Formula, Space group, Functional, Calculated smallest direct gap [eV]
Pb2ZnI6, P-31m, evGW0@r2SCAN, 3.683